DFT results

r2SCAN + T-matrix and Boltzmann transport run on alpha-aluminium oxide (space group R-3c), Br_{O} defect, defect charge +1, concentration 1e20 cm⁻³, carrier-phonon scattering not included (remark: this method missed its lab check on dopants that give free carriers; the defect's scattering is probably a little low) finished: mode-averaged phonon-defect scattering rate at ν = 2 THz = 1.0 ns⁻¹, mode-averaged phonon-defect scattering rate at ν = 3 THz = 8.9 ns⁻¹, mode-averaged phonon-defect scattering rate at ν = 4 THz = 160 ns⁻¹, mode-averaged phonon-defect scattering rate at ν = 6 THz = 230 ns⁻¹, mode-averaged phonon-defect scattering rate at ν = 8 THz = 170 ns⁻¹, mode-averaged phonon-defect scattering rate at ν = 12 THz = 180 ns⁻¹
PBE0-D3(BJ)//ωB97X-D3(BJ) run on the gas-phase dissociative ionization e⁻ + AlF3(SMe2) → AlF2(SMe2) + F⁺ + 2 e⁻ (remark: not checked against measurements) finished: thermodynamic threshold energy at 0 K = 24.19 eV
RPBE//rev-vdW-DF2 run on reaction CoCp(CO)2(g) + 2 SiH4(g) → CoSi2(s) + 5/2 C2H2(g) + 2 CO(g) + 4 H2(g) (remark: this method missed its lab check, putting depositions too far uphill) finished: E_elec(products) − E_elec(reactants) = 5.07 eV, Δ_rG at 200 °C, p_i = 1 bar for every gas = 1.08 eV, Δ_rG at 300 °C, p_i = 1 bar for every gas = 0.34 eV, Δ_rG at 400 °C, p_i = 1 bar for every gas = -0.40 eV
rev-vdW-DF2//r2SCAN+rVV10 run on amorphous SiO2 surface bearing 4.1 OH groups per nm², reaction [C2H2N3]* + Ru(EtCp)2 → EtCp* + [C2H2N3]Ru(EtCp) (Ru(EtCp)2 = bis(ethylcyclopentadienyl)ruthenium) at a full inhibitor layer of 1,2,4-triazole (bound by triazole + OH* → C2H2N3* + H2O; 3.4 per nm²), 1.45 nm² of surface per supercell (remark: not checked against measurements; one patch of a glass that a learned potential made; the by-product is still bonded; the slab has a lower form) finished: energy change on going from the separated reactants to an intermediate that retains the by-product = 1.18 eV
r2SCAN+rVV10 run on polar o-phase of Hf0.5Zr0.5O2 (Pca2₁), (101) growth plane, -1% biaxial strain, disorder represented by a single quasi-random Hf16Zr16O64 supercell finished: Born effective charge Z* of Hf (average) = 5.25 e, Born effective charge Z* of Zr (average) = 5.33 e, Born effective charge Z* of O (average) = -2.64 e
HSE run on β-silicon nitride (space group P63/m), Rh_{Si} defect, total spin moment of 1 μB in the -4 charge state and 0 μB in the -5 charge state (remark: an unsure charge correction; such energies were too low in their lab check) finished: vertical optical ionization energy, electron to the conduction band, initial charge state -5 = 1.03 eV, vertical PL energy, valence band hole captured by the defect at q = -5 = 4.74 eV
HSE run on Si3N4 with an overlayer of SiO2, O atom (bonded to 2 Si at 1.59 to 1.63 Å with an angle of 132°; 4.3 Å from the defect's centre; 0.9 Å into the amorphous SiO2 from the interface) at an O vacancy (charge -1; spin moment 1 μB; 2.7 Å into the amorphous SiO2 from the interface) in a stack (remark: one small model of the interface) finished: IAO-derived net atomic charge q(O) in the ground state = -0.92 e
scalar-relativistic PBE0 run on neutral Y atom interacting with a neutral Hf atom in vacuum, lowest-energy state found, zero impact parameter, as a function of c.m. collision energy (remark: not checked against measurements; lacks spin-orbit coupling, which matters here) finished: minimum internuclear distance at a collision energy of 1 eV = 1.986 Å, minimum internuclear distance at a collision energy of 3 eV = 1.875 Å, minimum internuclear distance at a collision energy of 10 eV = 1.681 Å, minimum internuclear distance at a collision energy of 30 eV = 1.452 Å, minimum internuclear distance at a collision energy of 100 eV = 1.176 Å